Computed values

formula  symmetry  method  volume per atom [Å³ per atom]
B18 Si4 Ta14 Ti2 W1  Cmmm, orthorhombic  DFT (r2SCAN)  11
Au1 Ca3 O32 V12  P1, triclinic  hybrid DFT (HSE06)  14